Simulation summary

Within HSE06 ΔSCF on r2SCAN geometries, a Zn atom (neighbours O at 1.99, 2.02 and 2.16 Å; H at 1.72 and 1.96 Å; nearest metal In at 2.87 Å; 1.72 Å from the defect) at an O vacancy holding two H (charge 0; as two H on metals; the missing O was bonded to 3 In and 1 Zn; nearest metals In at 1.8 Å, Zn at 2.0 Å, In at 2.2 Å, In at 2.6 Å and Ga at 3.5 Å) in amorphous form of InGaZnO4 (remark: not checked against measurements; a learned potential made the glass; includes a lasting rearrangement of the glass) is found to have a core-electron binding energy shift ΔCEBE of Zn 2p from the Zn mean in the defect-free film of 0.67 eV.